Simulation summary

compound; symmetry; theory; result
NaInF3; C2/m; DFT (r2SCAN); "me* (DOS) 0.63 m0; conduction-band effective DOS at room temperature 1.2e+19 per cm³; CB1–CB2 separation 2.08 eV; hole effective mass 3.8 m0; DOS effective mass m*_DOS (holes) 12 m0; NV (300 K) 9.9e+20 per cm³"
BaLaCuSe3; Pnma; r2SCAN+rVV10; "unsigned quadrupole coupling constant (QCC) of La 16.4 MHz; La NQR frequency ν_NQR (highest line) 3.30 MHz; principal component of the electric field gradient at the copper site 2.72 ×10²¹ V/m²; ηQ(Cu) 0.05; unsigned quadrupole coupling constant (QCC) of Cu 14.4 MHz; Cu NQR frequency ν_NQR (highest line) 7.22 MHz"
BaAl2Te4; I422; r2SCAN+rVV10; E_form -1.05 eV/atom
Zr5Sn3C; P63/mcm; DFT (r2SCAN); average interband ε₂ between 800 and 2500 nm 24
Sr2PdPt3Bi4; P-4m2; hybrid DFT (HSE06); calculated energy band gap 0.00 eV
Cs3Rb2Cl3F2; I4/mmm; r2SCAN+rVV10; effective mass of electrons 0.48 m0
LaPdGa2Ge; Imm2; DFT (r2SCAN); "plasma energy 3.80 eV; Fermi velocity vF (rms) 6.69 ×10⁵ m/s; bulk resistivity × electron mean free path 23.9 ×10⁻¹⁶ Ω m²; minimum plasma energy ħω_p 2.93 eV; highest plasma frequency ωp in any direction 4.25 eV; electrical resistivity times electron mean free path (ρ·λ) for transport along the best axis 19.1 ×10⁻¹⁶ Ω m²"
ScHf3; Pmmn; DFT (r2SCAN); "ε1 at 633 nm 7.0; dielectric loss factor ε″ at 633 nm wavelength 21"
Li4PtCrO6; C2; DFT (r2SCAN); "energy above the convex hull 36 meV atom⁻¹; cohesive energy (E_coh) 4.57 eV/atom; mass per unit volume 5.88 g/cc; spin-orbit-corrected formation energy per atom -1.868 eV/atom"
Mg6Rh5Cu; Immm; DFT (r2SCAN); E_form -0.44 eV/atom
Ni3PdO6; R3; r2SCAN+U; "width of the fully spin-polarized energy window below the VBM 0.76 eV; energy separation between the spin-up and spin-down conduction band minima 1.10 eV"
Na6Pb3P4S16; R3m; r2SCAN shifted to the HSE06 gap; "direct absorption edge (α = 1 μm⁻¹) 3.50 eV; calculated absorption onset energy minus bandgap 0.22 eV; direct absorption edge (α = 10 μm⁻¹) 3.89 eV; absorption coefficient at 589 nm from direct transitions 0.00 per μm; limiting efficiency of a 0.5-micrometre-thick solar cell based on the direct absorption spectrum 1.5 %"
BaCoTe2O8; C2/m; hybrid DFT (HSE06); "calculated smallest direct gap 2.53 eV; calculated Eg (with SOC) 2.53 eV"
Mg2HfPd3; P4/mmm; DFT (r2SCAN); "width of the energy range where the principal components of Re ε differ in sign 0.00 eV; average interband ε₂ between 800 and 2500 nm 29"
C3H6Br2Cu2N6; P21/m; r2SCAN+rVV10; "principal component of the electric field gradient at the copper site -6.29 ×10²¹ V/m²; ηQ(Cu) 0.49; unsigned quadrupole coupling constant (QCC) of Cu 33.4 MHz; Cu NQR frequency ν_NQR (highest line) 17.4 MHz; principal component of the electric field gradient at the bromine site 13.1 ×10²¹ V/m²; ηQ(Br) 0.77"
RbZnCl3; Cmc21; r2SCAN+rVV10; "a-axis hole mass mh,a 0.84 m0; mh* along c 9.2 m0; m*h,b 19 m0"
AuZn15; P-6m2; DFT (r2SCAN); "plasma energy 6.90 eV; Fermi velocity vF (rms) 11.9 ×10⁵ m/s; bulk resistivity × electron mean free path 13.1 ×10⁻¹⁶ Ω m²; minimum plasma energy ħω_p 6.56 eV; highest plasma frequency ωp in any direction 7.53 eV; electrical resistivity times electron mean free path (ρ·λ) for transport along the best axis 11.1 ×10⁻¹⁶ Ω m²"
SrCdZnO3; P21/m; hybrid DFT (HSE06); calculated energy band gap 2.65 eV
C18H24N4O8S2; P-1; r2SCAN+rVV10; "me* (DOS) 11 m0; conduction-band effective DOS at room temperature 9.5e+20 per cm³; CB1–CB2 separation 0.92 eV; hole effective mass 22 m0; DOS effective mass m*_DOS (holes) 12 m0; NV (300 K) 1.1e+21 per cm³"
AgCdAlTe3; Cm; r2SCAN+rVV10 shifted to the HSE06 gap; "n∞ 2.73; electronic part of the relative permittivity (εel) 7.46; refractive index at a wavelength of 589 nm 3.05; zero-frequency electronic birefringence Δn(0) 0.050; birefringence (λ = 589 nm) 0.300; direct absorption edge (α = 1 μm⁻¹) 1.60 eV"
Mg5Au6Sn; Cmmm; DFT (r2SCAN); "principal component of the electric field gradient at the tin site 2.55 ×10²¹ V/m²; ηQ(Sn) 0.80"
Hg3BrF; Imm2; r2SCAN+rVV10; calculated lowest direct energy gap with spin–orbit effects 1.13 eV
Sc4IrCu3; R-3m; DFT (r2SCAN); E_form -0.51 eV/atom
Gd2Te4SO14; P-1; r2SCAN shifted to the HSE06 gap; "n∞ 1.97; electronic part of the relative permittivity (εel) 3.88; refractive index at a wavelength of 589 nm 2.01; zero-frequency electronic birefringence Δn(0) 0.104; birefringence (λ = 589 nm) 0.115; Abbe number (νd) 31"